Calculated properties

cubic ZrTi3N (space group Pm-3m, cubic)
functional: r2SCAN, from the optical spectrum
intraband plasma frequency: 4.08 eV

Na2Ga7Ge (space group P-4m2), (101) surface
functional: r2SCAN meta-GGA
surface energy σ: 0.61 J/m2